Calculated properties

* InEu (space group P4/mmm): r²SCAN resistivity times mean free path along worst axis 14.7 ×10⁻¹⁶ Ω m²
* CdCuF6 (space group R-3): r²SCAN resistivity times mean free path along worst axis 101 ×10⁻¹⁶ Ω m², spin polarisation of current 100 %
* Ca4PtCu3 (space group Pmm2): r²SCAN resistivity times mean free path along worst axis 37.4 ×10⁻¹⁶ Ω m²
* CoY2La2 (space group C2/m): r²SCAN resistivity times mean free path along worst axis 40.1 ×10⁻¹⁶ Ω m², spin polarisation of current -1 %
* Ga9InAg3 (space group C2/m): r²SCAN resistivity times mean free path along worst axis 14.8 ×10⁻¹⁶ Ω m²
* NaCeSn (space group P63/mmc): r²SCAN resistivity times mean free path along worst axis 167 ×10⁻¹⁶ Ω m²
* GaNi12Ge3 (space group P4/mmm): r²SCAN resistivity times mean free path along worst axis 37.8 ×10⁻¹⁶ Ω m², spin polarisation of current 29 %
* La2Cu4Ga3Ge (space group P-4m2): r²SCAN resistivity times mean free path along worst axis 26.3 ×10⁻¹⁶ Ω m²
* CoFe8Zr3 (space group R3m): r²SCAN resistivity times mean free path along worst axis 23.0 ×10⁻¹⁶ Ω m², spin polarisation of current 38 %
* Sn2IrNiMg2Li2 (space group P-4m2): r²SCAN resistivity times mean free path along worst axis 15.7 ×10⁻¹⁶ Ω m²
* Ba2Zn3Al (space group Cm): r²SCAN resistivity times mean free path along worst axis 32.4 ×10⁻¹⁶ Ω m²
* Y2Fe3Ru (space group P63/mmc): r²SCAN resistivity times mean free path along worst axis 27.5 ×10⁻¹⁶ Ω m², spin polarisation of current 55 %
* IrRh2Mg (space group Cmmm): r²SCAN resistivity times mean free path along worst axis 8.35 ×10⁻¹⁶ Ω m²
* Sc6AsSe3 (space group P2_1/m): r²SCAN resistivity times mean free path along worst axis 56.9 ×10⁻¹⁶ Ω m²
* Y3P2Se (space group I4/mmm): r²SCAN resistivity times mean free path along worst axis 25.0 ×10⁻¹⁶ Ω m²
* Ru3SmB2 (space group P6/mmm): r²SCAN resistivity times mean free path along worst axis 12.6 ×10⁻¹⁶ Ω m²